intermetallic Ni₅CuAl₄ (P4/mmm) / MACE-MPA-0 (machine-learned potential) / lowest Γ-point phonon frequency excluding acoustic modes (imaginary reported as negative): 89.31 cm^-1